Simulation summary

Formula & Space group & Case & Method & Result \\
\hline
PbBi6Te10 & R-3m & -2.25% biaxial strain in the (0001) plane, other dimensions held & PBE+D3(BJ) & average nearest-neighbour interatomic distance 3.081 Å; smallest first-neighbour distance of tellurium 3.036 Å; maximum distance from Te to its first-shell neighbors 3.204 Å \\
Hg3 Mg1 Te5 Zn1 & Imm2, orthorhombic & +1.5% (100) biaxial strain, out-of-plane dimension fixed & GGA-PBEsol & average nearest-neighbour interatomic distance 2.785 Å; smallest first-neighbour distance of zinc 2.687 Å; maximum distance from Zn to its first-shell neighbors 2.702 Å \\
CrVO4-type FePO4 & - & +2% (001) biaxial strain, out-of-plane dimension fixed & GGA-PBE & average nearest-neighbour interatomic distance 1.616 Å; smallest first-neighbour distance of oxygen 1.541 Å; maximum distance from O to its first-shell neighbors 1.578 Å \\
Ca1 O6 Sb2 & P-31m, trigonal & keeping the PbSb2O6 lattice & GGA-PBE & average nearest-neighbour interatomic distance 2.098 Å; mean bond length between the Ca site and its 6 nearest neighbours 2.565 Å \\
Ba2 Nb1 O6 Sn1 & P4/mmm, tetragonal & -2.25% (001) biaxial strain, out-of-plane dimension fixed & GGA-PBEsol & average nearest-neighbour interatomic distance 2.194 Å \\
Ge1 Mg1 N2 & P3m1, trigonal & +3% axial strain along [0001] at fixed cross-section & r²SCAN & average nearest-neighbour interatomic distance 1.885 Å; smallest first-neighbour distance of magnesium 1.999 Å; maximum distance from Mg to its first-shell neighbors 2.227 Å \\
Cu3 Sc1 Se3 & R-3, rhombohedral & +3% (0001) biaxial strain, out-of-plane dimension fixed & r²SCAN & average nearest-neighbour interatomic distance 2.471 Å; smallest first-neighbour distance of scandium 2.764 Å; maximum distance from Sc to its first-shell neighbors 2.791 Å \\
Sc3In2N5 & I4/mmm & +2.25% uniaxial strain along [001], other dimensions held & GGA-PBE & average nearest-neighbour interatomic distance 2.272 Å; smallest first-neighbour distance of scandium 2.239 Å; maximum distance from Sc to its first-shell neighbors 2.388 Å \\
Nb2S3Se & - & sheet & DFT-LDA & average nearest-neighbour interatomic distance 2.465 Å; geometric thickness (center to center of the outermost atoms) 3.266 Å; lattice parameter along the a axis 3.312 Å; lattice constant b 5.738 Å; mean bond length between the Nb site and its 6 nearest neighbours 2.480 Å \\
MnTiCl6 & - & sheet, -1.2% biaxial strain in its plane & GGA-PBEsol & average nearest-neighbour interatomic distance 2.358 Å; geometric thickness (center to center of the outermost atoms) 2.744 Å; smallest first-neighbour distance of titanium 2.345 Å; maximum distance from Ti to its first-shell neighbors 2.345 Å \\
Ga1 N2 Y1 & R-3m, rhombohedral & keeping the ScGaN2 lattice & GGA-PBE & average nearest-neighbour interatomic distance 2.163 Å; mean bond length between the Y site and its 6 nearest neighbours 2.273 Å \\
CoFe & R-3m & +1.5% uniaxial strain along [0001], other dimensions held & GGA-PBEsol & average nearest-neighbour interatomic distance 2.489 Å; smallest first-neighbour distance of cobalt 2.489 Å; maximum distance from Co to its first-shell neighbors 2.498 Å \\
CuInP2Se6 & P-31c & +1.5% biaxial strain in the (0001) plane, other dimensions held & PBE+D3(BJ) & average nearest-neighbour interatomic distance 2.325 Å; smallest first-neighbour distance of selenium 2.221 Å; maximum distance from Se to its first-shell neighbors 2.221 Å \\
Co6 Ge2 Si1 & P-6, hexagonal & keeping the Pt6Ge2Si lattice & GGA-PBEsol & average nearest-neighbour interatomic distance 2.414 Å; average first-shell bond length around the Co site 2.729 Å \\
CdCl2 & R-3m & +2% uniaxial strain along [11-20], other dimensions held & PBE+D3(BJ) & average nearest-neighbour interatomic distance 2.649 Å; smallest first-neighbour distance of chlorine 2.649 Å; maximum distance from Cl to its first-shell neighbors 2.672 Å \\
β-ZrNI & - & -1.5% (0001) biaxial strain, out-of-plane dimension fixed & PBE+D3(BJ) & average nearest-neighbour interatomic distance 2.450 Å; smallest first-neighbour distance of nitrogen 2.148 Å; maximum distance from N to its first-shell neighbors 2.174 Å \\
Co1 Hf1 Si1 & F-43m, cubic & keeping the VCoSi lattice & GGA-PBEsol & average nearest-neighbour interatomic distance 2.322 Å; mean bond length between the Hf site and its 4 nearest neighbours 2.322 Å \\
Cd3 Pb3 S2 Se4 & P4mm, tetragonal & +1.6% (110) biaxial strain, out-of-plane dimension fixed & r²SCAN & average nearest-neighbour interatomic distance 2.790 Å; smallest first-neighbour distance of lead 2.801 Å \\
Al3 In3 Zr2 & P-4m2, tetragonal & +3% axial strain along [001] at fixed cross-section & GGA-PBE & average nearest-neighbour interatomic distance 3.040 Å; smallest first-neighbour distance of zirconium 3.038 Å; maximum distance from Zr to its first-shell neighbors 3.152 Å \\
Nb1 S2 Se2 W1 & - & freestanding sheet, +1% uniaxial strain along the shortest lattice vector, other dimensions fixed & GGA-PBEsol & average nearest-neighbour interatomic distance 2.454 Å; geometric thickness (center to center of the outermost atoms) 3.235 Å; smallest first-neighbour distance of tungsten 2.394 Å; maximum distance from W to its first-shell neighbors 2.547 Å \\
S1 Se9 Zr5 & P3m1, trigonal & keeping the Sn5SSe9 lattice & PBE+D3(BJ) & average nearest-neighbour interatomic distance 2.689 Å; mean bond length between the Zr site and its 6 nearest neighbours 2.694 Å \\
LaGaTe2H2 & Pmm2 & on the lattice of YGaTe2H2 & GGA-PBEsol & average nearest-neighbour interatomic distance 2.320 Å; mean bond length between the La site and its 2 nearest neighbours 2.138 Å \\
Al2 In4 P3 Sb3 & P3m1, trigonal & keeping the In4Al2As3Sb3 lattice & GGA-PBEsol & average nearest-neighbour interatomic distance 2.612 Å; mean bond length between the P site and its 4 nearest neighbours 2.617 Å \\
NaBiF6 & Fm-3m & on the lattice of NaSbF6 & GGA-PBEsol & average nearest-neighbour interatomic distance 2.029 Å; mean bond length between the Bi site and its 6 nearest neighbours 2.005 Å \\
ZnGeN2 & P3m1 & on the lattice of ZnSiN2 & GGA-PBEsol & average nearest-neighbour interatomic distance 1.826 Å; average first-shell bond length around the Ge site 1.744 Å \\
Zr2PbSiO8 & I-4m2 & +2.4% uniaxial strain along [001], other dimensions held & GGA-PBEsol & average nearest-neighbour interatomic distance 1.897 Å; smallest first-neighbour distance of silicon 1.669 Å; maximum distance from Si to its first-shell neighbors 1.669 Å \\
As2 Eu1 Ni2 & I4/mmm, tetragonal & +1.6% (001) biaxial strain, out-of-plane dimension fixed & GGA-PBE & average nearest-neighbour interatomic distance 2.563 Å; smallest first-neighbour distance of arsenic 2.390 Å; maximum distance from As to its first-shell neighbors 2.390 Å \\
μ-Ta7Co6 & - & sheared by +2.25% between the [0001] and [11-20] axes & GGA-PBEsol & average nearest-neighbour interatomic distance 2.520 Å; smallest first-neighbour distance of tantalum 2.474 Å; maximum distance from Ta to its first-shell neighbors 3.140 Å \\
Ge1 Si3 W2 & Amm2, orthorhombic & -2.25% (001) biaxial strain, out-of-plane dimension fixed & GGA-PBEsol & average nearest-neighbour interatomic distance 2.577 Å; smallest first-neighbour distance of silicon 2.565 Å; maximum distance from Si to its first-shell neighbors 2.694 Å \\
YScInAlO6 & R3 & +3% uniaxial strain along [1-100], other dimensions held & GGA-PBE & average nearest-neighbour interatomic distance 2.041 Å; smallest first-neighbour distance of oxygen 1.964 Å; maximum distance from O to its first-shell neighbors 2.438 Å \\
Ca1 Pd2 & Fd-3m, cubic & keeping the CaNi2 lattice & GGA-PBEsol & average nearest-neighbour interatomic distance 2.644 Å; mean bond length between the Pd site and its 6 nearest neighbours 2.500 Å \\
Fe1 In2 Mn1 O6 & P-6m2, hexagonal & sheared by +2.25% between the [0001] and [1-100] axes & GGA-PBE & average nearest-neighbour interatomic distance 2.016 Å; smallest first-neighbour distance of oxygen 1.921 Å; maximum distance from O to its first-shell neighbors 2.214 Å \\